Compound  System  Functional  Remark  Relaxation energy in charge state 0, from the equilibrium geometry of charge state -1 [eV]
sphalerite-type CdTe  V_Cd defect, M_tot = 0 μ_B at q = 0, M_tot = 1 μ_B at q = -1  DD-r2SCAN  one charge is never the lowest (negative U); from an extrapolated curve; such values missed their lab check  1.01